Computed values

| Formula | Symmetry | Method | Remark | Result |
|---|---|---|---|---|
| TiVMn | Imma, orthorhombic | r²SCAN | - | mean local plus induced spin moment per V atom 0.76 μB; mean local plus induced spin moment per Mn atom 2.27 μB |
| Sc<sub>2</sub>Co<sub>2</sub>Ge | C2/c, monoclinic | r²SCAN | - | mean local plus induced spin moment per Co atom 0.50 μB |
| ZrRu<sub>2</sub> | Fd-3m, cubic | r²SCAN | - | mean local plus induced spin moment per Ru atom 0.43 μB |
| V<sub>2</sub>CSe<sub>2</sub> | P-3m1, trigonal | r²SCAN | The state that began with all its spins parallel has lost its moments, and lies 0.8 meV per spin above this order in r2SCAN+rVV10, which is far less than parallel spins do in the model. So its spins don't follow the model, and none of these values can be relied on | mean local plus induced spin moment per V atom 0.13 μB |
| Cs<sub>6</sub>VP<sub>4</sub> | P6<sub>3</sub>mc, hexagonal | r²SCAN | - | mean local plus induced spin moment per V atom 0.23 μB |
| YZrSb | I4/mmm, tetragonal | r²SCAN | - | mean local plus induced spin moment per Y atom 0.24 μB; mean local plus induced spin moment per Zr atom 0.12 μB |
| Ti<sub>2</sub>NiGa | P4/mmm, tetragonal | r²SCAN | - | mean local plus induced spin moment per Ni atom 0.23 μB |
| ScCoGe | P4/nmm | r²SCAN | The state that began with all its spins parallel has lost its moments, and lies 23 meV per spin above this order in r2SCAN, which is far less than parallel spins do in the model. So its spins don't follow the model, and none of these values can be relied on | mean local plus induced spin moment per Co atom 0.67 μB |
| Ba<sub>4</sub>TiRe<sub>2</sub>O<sub>12</sub> | R-3m, rhombohedral | r²SCAN | - | mean local plus induced spin moment per Re atom 1 μB |
| HfVGa | Imma, orthorhombic | r²SCAN | - | mean local plus induced spin moment per V atom 1.36 μB |
| ScCo<sub>2</sub>Al | P4/mmm, tetragonal | r²SCAN | The state that began with all its spins parallel has moments of quite other sizes, and lies 21 meV per spin above this order in r2SCAN, which is far less than in the model. So its spins don't follow the model, and none of these values can be relied on | mean local plus induced spin moment per Co atom 0.50 μB |
| Sc<sub>2</sub>CoSi | Amm2, orthorhombic | r²SCAN | - | mean local plus induced spin moment per Co atom 0.65 μB |